First-principles data

Crystal	Symmetry	System	Method	Remark	max. displacement of host atoms [angstrom]
SrRuCoO6	P312, trigonal	neutral O interstitial (O(i)), 27-atom cell	r²SCAN	doubtful	0.494
HfTa3C2	P6_3/mmc, hexagonal	neutral H interstitial (H(i)), 48-atom cell	r²SCAN	-	0.085